DFT results

With DFT (r2SCAN), we obtain for MnCo5Ga2 (I4/mmm) a resistivity times mean free path along worst axis of 15.2 ×10⁻¹⁶ Ω m² and a spin polarisation of current of 75 %.